DFT results

r2SCAN+rVV10//rev-vdW-DF2 gives the reaction Hf(N(CH3)2)3Cp(NH)* → Hf(N(CH3)2)3(Cp)* + NH* on Hf/N-terminated HfN(100) (remark: this method puts whole depositions too far uphill) an energy of reaction with all species adsorbed separately of 2.18 eV. RPBE//rev-vdW-DF2 predicts that the surface reaction CHNH₂_ads → CNH₂_ads + H_ads on tetragonal MoSi₂(110) terminated by both Mo and Si atoms (remark: not checked against measurements) has an energy of reaction with all species adsorbed separately of -0.13 eV. RPBE//rev-vdW-DF2 predicts that the reaction Ni(EtCp)2* + H* → Ni(EtCp)* + EtCpH* on Ni/Si-terminated NiSi(010) (axes b < a < c) (EtCpH: 1-ethylcyclopentadiene) (remark: this method puts whole depositions too far uphill; may include a sideways shift of the top layer, which this method favours) has an energy of reaction with all species adsorbed separately of -1.69 eV. RPBE//rev-vdW-DF2 predicts that the elementary step Ir(CH₂CHCH₂)₂* + H* → Ir(CH₂CHCH₂)* + CH₃CHCH₂* on Ir(100) (remark: this method puts whole depositions too far uphill) has an energy of reaction with all species adsorbed separately of 0.11 eV. RPBE//r2SCAN+rVV10 gives the reaction BH3 → BH2* + H* (dissociative adsorption) on clean Rh(111) (in-plane supercell area 0.99 nm²) (remark: not checked against measurements; its electronic state is in doubt; other bonds change too; r2SCAN+rVV10's magnetism here may be an artefact) a reaction energy ΔE, separated reactants → product of -2.14 eV. r2SCAN+rVV10 predicts that the reaction Si-H + HCl → Si-Cl + H2 of one molecule with one Si-H bond in amorphous Si:H at 10 at.% H concentration (cell composition H₁₂Si₁₀₈) (one typical site, bond length 1.5 Å, first shell of attacked Si: H 1.50 Å, Si 2.33 Å, Si 2.35 Å, Si 2.48 Å, first shell of leaving H: 1 Si) (remark: this method missed its lab check on reaction energies; a learned potential made the glass; some cells of the glass have a lower form) has an E_products − E_reactants (free molecule and empty glass as reactants, byproduct removed to the gas phase) of -0.46 eV. optB88-vdW//rev-vdW-DF2 gives the dissociation Si₃H₈* → SiH₃SiHSiH₃* + H* on the mixed Ru/Si-terminated RuSi(110) surface (CsCl structure) precovered with 6.2 CO per nm² (slab cell with a surface area of 0.97 nm²) (remark: not checked against measurements; it may split as it lands; an adsorbed state may be short-lived) an energy of reaction with all species adsorbed separately of -0.13 eV. rev-vdW-DF2 predicts that the reaction iPr-amd* → CH3CH(CH3)NCCH3* + CH3CH(CH3)N* on Co/Si-terminated CoSi2(110) (iPr-amd: N,N'-diisopropylacetamidinate) (remark: not checked against measurements) has an energy of reaction with all species adsorbed separately of -1.03 eV. r2SCAN+rVV10//rev-vdW-DF2 gives CH₃CH₂OH(ads) → CH₂CH₂OH(ads) + H(ads) on Ru(0001) at a C₂H₅ precoverage of 4.9 nm⁻² (slab cell with a surface area of 1.02 nm²) (remark: not checked against measurements; the layer has a lower arrangement that the search missed; the search may have missed a lower arrangement of the layer) an energy of reaction with all species adsorbed separately of 0.08 eV. r2SCAN+rVV10//rev-vdW-DF2 predicts that SiI₂N(CH₃)₂(ads) → SiIN(CH₃)₂(ads) + I(ads) on clean Si-terminated ZrSi₂(021), axes c < a < b (remark: not checked against measurements) has an energy of reaction with all species adsorbed separately of -1.06 eV. rev-vdW-DF2 gives the reaction Al(N(CH3)2)3I* → Al(N(CH3)2)2I* + N(CH3)2* on Al/Cu-terminated θ-CuAl2(101) (remark: this method puts whole depositions too far uphill) an energy of reaction with all species adsorbed separately of -0.64 eV. r2SCAN+rVV10 predicts that the reaction O-H* + O-ZnCl* → (O)2Zn* + HCl (later ligand exchange; following O-H* + ZnCl2 → O-ZnCl* + HCl; the grafted Zn is bonded to one O and one OH of the surface) on amorphous SiO2 with 4.1 OH per nm² (1.45 nm² cell) (remark: not checked against measurements; one patch of a glass that a learned potential made) has a reaction energy to separated products at the most favorable site found of 1.84 eV. HSE06-D3(BJ)//r2SCAN+rVV10 with a ωB97M-V cluster correction predicts that the reaction N-H* + N-Sn(NMe2)3* → (N)2Sn(NMe2)2* + HNMe2 (later ligand exchange; following N-H* + Sn(NMe2)4 → N-Sn(NMe2)3* + HNMe2; the grafted Sn is bonded to one NH of the surface) on β-Si3N4(0001) with 6.0 NH2 and 6.0 NH per nm² (1.50 nm² cell) (remark: not checked against measurements; may be largely strain) has an energy of reaction including desorption of the gaseous product of 0.57 eV, a surface reaction energy before desorption of the gaseous product of 0.27 eV and an energy cost of releasing the product molecule from the surface into the gas phase of 0.30 eV. RPBE//r2SCAN+rVV10 predicts that the reaction Al(CH3)3(g) → Al(CH3)2* + CH3* (dissociative adsorption) at neighbouring atoms of two dimers in one row (bare Si and bare Si) on otherwise H-covered Si(001)-2×1 (2.36 nm² cell) (remark: not checked against measurements) has a reaction energy ΔE, separated reactants → product of -2.00 eV. rev-vdW-DF2 gives the elementary step CCHCHO* + O* → CCHCO* + OH* on Pt(111) (remark: not checked against measurements) an energy of reaction with all species adsorbed separately of -0.32 eV. rev-vdW-DF2 gives the reaction Ni(tmeda)(C2H5)Cl* → Ni(tmeda)(C2H4)Cl* + H* on Al-terminated Ni2Al3(10-11) (tmeda: tetramethylethylenediamine) (remark: this method puts whole depositions too far uphill; a bond is so stretched that an adsorbate may be little more than its pieces; a pose with a barely broken bond is lower) an energy of reaction with all species adsorbed separately of 0.20 eV. rev-vdW-DF2 gives NH₃* dissociation to NH₂* and H* on the Al/Co-terminated CoAl(110) surface at a preadsorbed I coverage of 3.3 nm⁻² (slab cell with a surface area of 0.91 nm²) (remark: not checked against measurements) an energy of reaction with all species adsorbed separately of -0.52 eV. r2SCAN+rVV10//rev-vdW-DF2 gives the elementary step CH₂CH* → CH₂C* + H* at the Al/Ru-terminated (110) surface of RuAl (remark: not checked against measurements; the slab's lower magnetic state isn't used) an energy of reaction with all species adsorbed separately of -0.51 eV. optB88-vdW//rev-vdW-DF2 gives the reaction Al(C2H5)(dmap)* → Al(dmap)* + C2H5* on Al-terminated NiAl(100) (dmap: 1-dimethylamino-2-propoxide) (remark: this method puts whole depositions too far uphill) an energy of reaction with all species adsorbed separately of -0.25 eV.